First-principles data

LDA gives the NiAl₅ (110) surface (P4/mmm, no. 123) (3.9 Å film) (remark: doubtful) a DOS within ~0.2 eV of EF of 0.420 states/eV per atom.

HSE predicts that the ZrNbRuC (11-20) surface (P-6m2, no. 187) (7.8 Å film) has a DOS within ~0.2 eV of EF of 0.315 states/eV per atom.

rVV10 predicts that a sheet of MnSnSe₄ (C2/m, no. 12) (2 layers) has a DOS within ~0.2 eV of EF of 0.330 states/eV per atom, a spin polarisation in the vicinity of the Fermi level of 12.75 % and a maximum site-projected spin moment of 2.951 μ_B.

GGA-PBEsol gives the Sc₅Zn₄Al (101) surface (P4/mmm, no. 123) (9.7 Å film) a DOS within ~0.2 eV of EF of 1.090 states/eV per atom.

LDA predicts that Zr₂InAl (I-4m2, no. 119) has a DOS within ~0.2 eV of EF of 0.585 states/eV per atom and a mean magnitude of the group velocity on the Fermi surface of 3.099 10⁵ m/s.

GGA-PBEsol gives the CrPtNi₃ (100) surface (C2/m, no. 12) (6.3 Å film) (remark: doubtful) a DOS within ~0.2 eV of EF of 1.467 states/eV per atom.

HLE17 predicts that Y2Sc3 (I4/mmm) has a DOS within ~0.2 eV of EF of 1.820 states/eV per atom.

HSE predicts that the (110) surface of ZrRuNiIn (F-43m) (4.5 Å film) has a DOS within ~0.2 eV of EF of 0.495 states/eV per atom.

r²SCAN predicts that the Ca₃Mg₂In₂ (100) surface (Immm, no. 71) (9.3 Å film) has a DOS within ~0.2 eV of EF of 0.610 states/eV per atom.

r2SCAN+rVV10 predicts that the Ir₂PtNiAl₄ (110) surface (P4mm, no. 99) (6.2 Å film) has a DOS within ~0.2 eV of EF of 0.489 states/eV per atom.

LDA gives the (101) surface of Mg5Y (P4/mmm) (6.7 Å film) (remark: doubtful) a DOS within ~0.2 eV of EF of 0.921 states/eV per atom.

GGA-PBEsol predicts that the (110) surface of Mg2PtSn (P4/mmm) (6.6 Å film) (remark: doubtful) has a DOS within ~0.2 eV of EF of 0.478 states/eV per atom.

MGGAC gives the (100) surface of Nb2Ir2In (P4/mbm) (11.5 Å film) a DOS within ~0.2 eV of EF of 0.721 states/eV per atom.

GGA-PBEsol predicts that the (10-11) surface of RhPt2Ga2 (P-3m1) (8.8 Å film) has a DOS within ~0.2 eV of EF of 0.514 states/eV per atom.

HSE03 predicts that the MgLaCu₂ (10-10) surface (P6₃/mmc, no. 194) (11.9 Å film) has a DOS within ~0.2 eV of EF of 0.754 states/eV per atom.

GGA-PBEsol predicts that the (110) surface of ThSb (Pm-3m) (16.2 Å film) has a DOS within ~0.2 eV of EF of 0.976 states/eV per atom.

r²SCAN predicts that the RhCo₅Ni (11-20) surface (R3m, no. 160) (3.8 Å film) has a DOS within ~0.2 eV of EF of 0.897 states/eV per atom, a spin polarisation in the vicinity of the Fermi level of -66.35 % and a maximum site-projected spin moment of 2.146 μ_B.

GGA-PBEsol predicts that Ru₅Ni₃ (P-6m2, no. 187) has a DOS within ~0.2 eV of EF of 1.174 states/eV per atom, a Hill shear modulus of 125.1 GPa, a Young's modulus (Voigt–Reuss–Hill average) of 328.6 GPa, an elastic stiffness c11 of 485.5 GPa, an elastic stiffness c12 of 223.2 GPa and an elastic stiffness c13 of 178.2 GPa.

r²SCAN predicts that the Cu₂SnP₂ (11-20) surface (P-3m1, no. 164) (3.8 Å film) has a DOS within ~0.2 eV of EF of 0.579 states/eV per atom.

GGA-PBEsol gives a (10-10) film of TaPd₃ (about 14 Å thick ({10-10} on the underlying hexagonal axes), with Pt for the outermost Pd) a DOS within ~0.2 eV of EF of 0.578 states/eV per atom.

GGA-PBEsol predicts that a (110) film of Ti₂NbSb (about 10 Å thick (on the ordered crystal's own axes), with Bi for the outermost Sb) has a DOS within ~0.2 eV of EF of 0.937 states/eV per atom.

r²SCAN predicts that the (0001) surface of U2N3 (P-3m1) (11.3 Å film) has a DOS within ~0.2 eV of EF of 0.609 states/eV per atom, a spin polarisation in the vicinity of the Fermi level of 99.99 % and a maximum site-projected spin moment of 1.608 μ_B.

GGA-PBEsol gives a (110) film of Ba₂Pt₃ (about 7 Å thick, with Ni for the outermost Pt) a DOS within ~0.2 eV of EF of 0.577 states/eV per atom.

GGA-PBEsol predicts that Sc₄Cu₂ZnAl (R-3m, no. 166) has a DOS within ~0.2 eV of EF of 0.882 states/eV per atom, a Hill shear modulus of 40.05 GPa, a Young's modulus (Voigt–Reuss–Hill average) of 104.5 GPa, an elastic stiffness c11 of 155.6 GPa, an elastic stiffness c12 of 64.92 GPa and an elastic stiffness c13 of 47.65 GPa.

r2SCAN+SOC gives the BaZnAl₃ (100) surface (I-4m2, no. 119) (11.2 Å film) a DOS within ~0.2 eV of EF of 0.471 states/eV per atom.

HSE gives the Fe₉Ge (010) surface (C2/m, no. 12) (6.0 Å film) a DOS within ~0.2 eV of EF of 0.307 states/eV per atom, a spin polarisation in the vicinity of the Fermi level of -9.64 % and a maximum site-projected spin moment of 3.235 μ_B.

r²SCAN predicts that the rhombohedral Po (0001) surface (12.6 Å film) (remark: doubtful) has a DOS within ~0.2 eV of EF of 0.999 states/eV per atom.

HSE predicts that the LaIrAs₂ (11-20) surface (R-3m, no. 166) (6.1 Å film) has a DOS within ~0.2 eV of EF of 0.424 states/eV per atom.

LDA gives the (10-10) surface of Mg6Rh2Pd (P-3m1) (7.8 Å film) a DOS within ~0.2 eV of EF of 0.420 states/eV per atom.

GGA-PBEsol predicts that the FeB (001) surface (Pnma, no. 62) (5.9 Å film) has a DOS within ~0.2 eV of EF of 0.607 states/eV per atom, a spin polarisation in the vicinity of the Fermi level of -51.79 % and a maximum site-projected spin moment of 1.896 μ_B.

r²SCAN predicts that the (11-20) surface of Sc2AuGa3 (P3m1) (10.8 Å film) has a DOS within ~0.2 eV of EF of 0.514 states/eV per atom.

HSE gives the Mg₄NiAu₂ (10-10) surface (R-3m, no. 166) (6.4 Å film) a DOS within ~0.2 eV of EF of 0.341 states/eV per atom.